Calculated properties

[r2SCAN] tetragonal CaRu2As2 (calcium ruthenium arsenide) [I4/mmm, tetragonal]: resistivity from phonons at 300 K (in the basal plane) = 27.72 μΩ cm, resistivity from phonons at 300 K (along c) = 15.74 μΩ cm, electron-phonon coupling constant λ = 0.269, electrons' mean free path at 300 K = 9.795 nm
[rev-vdW-DF2] trigonal AlAsSiS [P3m1, trigonal]: formation energy = -0.53 eV/atom